Simulation summary

At the r2SCAN+rVV10 level, a lone Pt adatom on an octahedrally coordinated (1T) PtSe2 monolayer shows a nearest-neighbour distance to Se at the saddle point for the most facile hop of 2.40 Å, an adatom height at the transition state of the easiest hop, relative to the clean surface's outermost atom of 1.52 Å, a net Bader charge at the saddle point of the lowest-energy hopping path of -0.08 e and a magnitude of the adatom's Hirshfeld spin moment at the transition state of the lowest-barrier hop of 0.00 μB.